Simulation summary

When Zn2Cd4SeTe5 (space group P3m1) (+3% biaxial strain in the (0001) plane) is calculated with DFT-HSE06 (remark: without LO-TO splitting), the highest optical phonon frequency at Γ is 214 cm^-1. As measured, CdGeP2 (I-42d) has a formation enthalpy of -97.2 kJ/mol. When cadmium germanium phosphide chalcopyrite is calculated with LAK (remark: doubtful: it includes the strain energy of another functional's geometry), the formation energy from the elements is -0.19 eV per atom. We ran DFT-r2SCAN on Ac1 Cs2 La1 S2 Se2 (space group P2/m) and found that its average volume per atom is 36.0 Å3/atom. We ran DFT-HSE06 on Y4GaPS2 (space group P2/m) and found that its N(E) within ~0.2 eV of E_F is 0.180 states/eV per atom.